First-principles data

We ran DFT-r2SCAN on an O atom (bonded to 3 In and 1 Zn; 3.53 Å from the defect) at an O vacancy holding two H (charge 0; as two H on metals; the missing O was bonded to 4 In; nearest metals In at 2.1 Å, In at 2.3 Å, In at 2.3 Å, In at 2.5 Å and Zn at 3.5 Å) in amorphous InGaZnO4 of low density (5.53 g/cm³) (remark: not checked against measurements; a learned potential made the glass; the structure isn't a minimum in HSE06; with the core hole its sign may differ) and found that its O 1s binding energy shift without final-state effects, relative to the O average in the defect-free film is 0.29 eV and its initial-state chemical shift of the O 1s XPS binding energy from the same atom's defect-free value is -0.01 eV. We ran r2SCAN+rVV10 on the reaction O-H* + SiPh(OMe)3 → O-SiPh(OMe)2* + MeOH (first ligand exchange) on α-cristobalite SiO₂(101) with 4.9 Q3 silanols (single Si-OH) per nm² (cell cross-section 1.63 nm² parallel to the surface) and found that its qB(reacting Si, TS) is 3.24 e.